Compound & Space group & Case & Functional & Result \\
\hline
Sn3Te2S2 & C2/m & - & PET-OMAD-S (machine-learned potential) & bulk modulus 30 GPa \\
tetragonal Pd-In compound Pd$_7$In & I4/mmm & (100) face, thickness t = 7.8 Å & HSE06 & density of states within about 0.2 eV of the Fermi level 0.686 states/eV per atom \\